First-principles data

Crystal & System & Functional & Remark & Result \\
\hline
C6* chain cleavage to CCCCC* and C* on Mo(321) & chain-C6: a chain of bare carbon atoms & rev-vdW-DF2 & not checked against measurements & reaction energy (each species adsorbed separately) -0.33 eV \\
model of the native oxide film on cobalt, wurtzite CoO(0001) with bridging OH at a surface density of 5.7 nm⁻² & reaction Ru(EtCp)2 → C14H17Ru* + H* (by C-H scission; Ru(EtCp)2 = bis(ethylcyclopentadienyl)ruthenium) at a full inhibitor layer of aniline (bound by aniline + OH* → C6H6N* + H2O; 3.6 per nm²), 1.40 nm² cell & optB88-vdW//r²SCAN+rVV10 & not checked against measurements; other bonds change too; this method nearly closes the oxide's gap & reaction energy (from the separated reactants to the adsorbed products) 0.09 eV \\
Si(111):H (1 H per top Si) & etch step (*Si)3SiH + F(g) → (*Si)3Si• + HF(g) (F• taking H), 1.15 nm² cell & HSE06-D3(BJ)//r²SCAN+rVV10 & not checked against measurements & reaction energy (from the separated reactants to the separated products) -2.50 eV; reaction energy (from the separated reactants to the adsorbed products, before desorption) -2.67 eV; desorption energy of the gaseous product 0.17 eV \\
CH$_3$C(C)C(CH$_2$)CH$_3$* + O* -> CH$_3$C(C)C(CH)CH$_3$* + OH* on Ru (0001) & - & optB88-vdW//rev-vdW-DF2 & not checked against measurements & reaction energy (each species adsorbed separately) 0.23 eV \\
porous OSG (SiCOH) with CH3/Si = 2/3 (Si$_{27}$C$_{18}$O$_{45}$H$_{54}$ cell) & reaction Si-O + HCl → Si-Cl + H-O of one molecule with one Si-O bond, mean over 3 typical bonds & rev-vdW-DF2 on r²SCAN+rVV10 geometries & the same calculation in r2SCAN+rVV10 missed its lab check on reaction energies; the glass is a bond-switching model & reaction energy (from the free gas and the empty glass, negative if favourable) 0.47 eV \\
amorphous Al2O3 with 7.2 F per nm² & reaction MoF6 → MoF5* + F*, 1.11 nm² cell & optB88-vdW//r²SCAN+rVV10 & not checked against measurements; one patch of a glass that a learned potential made; the slab has a lower form & reaction energy (from the separated reactants to the adsorbed products) -1.99 eV \\
Zn$_2$SiO$_4$ in non-crystalline form & reaction Si-O + HF → Si-F + H-O of one molecule with one Si-O bond, at one 1.64 Å bond picked for a low transition state, with the attacked Si bonded to 4 O, and the leaving O to 1 Si and 2 Zn at angles of 108° and 125° to the bond & rev-vdW-DF2 on r²SCAN+rVV10 geometries & the same calculation in r2SCAN+rVV10 missed its lab check on reaction energies; a learned potential made the glass; other bonds change too; the search is unsure in glasses with a metal; includes a lasting rearrangement of the glass & reaction energy (from the free gas and the empty glass, negative if favourable) -0.31 eV \\
bare (100) face of TiN & reaction IMe → C5H8N2* (in which its C bonds to the surface's N; IMe = 1,3-dimethylimidazol-2-ylidene), 1.16 nm² cell & RPBE//r²SCAN+rVV10 & not checked against measurements & reaction energy (from the separated reactants to the adsorbed products) 0.61 eV \\